Computed values

Crystal	Case	Method	Result
Co2TeO3Cl2	nanosheet	GGA-PBEsol	lattice parameter along the a axis 4.921 Å; b 6.407 Å; thickness t measured between outermost atomic centres 8.402 Å
Nb4AlC3 MAX phase	Cd on the Nb site (CdNb) (3-fold site), 4.17% Cd	r²SCAN	lattice parameter along the a axis 3.141 Å; length of lattice vector c 24.46 Å; ΔV_atom/V_atom 0.677 %